lutetium bismuth oxide LuBi3O6 (space group Cm), element: O, temperature: 1200, vacancies: 2 by PET-MAD corrected by r2SCAN+U, by classical dynamics => log10 O self-diffusivity (or upper limit) in MD simulations with a DFT-corrected force field at T = 1200 K and 2% O-site vacancy concentration -5.09 cm²/s, logarithm of the oxygen ion conductivity (or its upper limit) at 1200 K with 2% vacancies on the oxygen sublattice 0.35 log₁₀ of S/cm, activation energy of oxygen self-diffusion with 2% vacancies on the oxygen sublattice from molecular dynamics with a DFT-corrected interatomic potential 0.40 eV
BaCaTi2O6 (space group Pmc21), element: O, temperature: 1200, vacancies: 2 by PET-MAD corrected by r2SCAN, by classical dynamics => log10 O self-diffusivity (or upper limit) in MD simulations with a DFT-corrected force field at T = 1200 K and 2% O-site vacancy concentration -6.67 cm²/s, logarithm of the oxygen ion conductivity (or its upper limit) at 1200 K with 2% vacancies on the oxygen sublattice -1.08 log₁₀ of S/cm, activation energy of oxygen self-diffusion with 2% vacancies on the oxygen sublattice from molecular dynamics with a DFT-corrected interatomic potential 0.54 eV